Calculated properties

formula & system & functional & remark & a$_{iso}$(¹⁴N) [MHz] & ¹⁴N dipolar HFCC A$_{dip}$ (A∥ = A$_{iso}$ + 2A_dip) [MHz] & ¹⁴N nuclear quadrupole coupling constant [MHz] & N↑ − N↓ in the atom's Voronoi cell [electrons] \\
\hline
sinoite (Si$_{2}$N$_{2}$O) & H$_{\mathrm{i}}$ center, charge 0, spin 1/2, about Cs symmetry, nucleus: N with 3 Si at 1.72 to 1.73 Å, 2.92 Å from the atom with the most spin, mean of 2 alike & DD-PBE0 on HSE06 geometries & this charge is never the stable one & 0.38 & 0.49 & -2.26 & 0.006 \\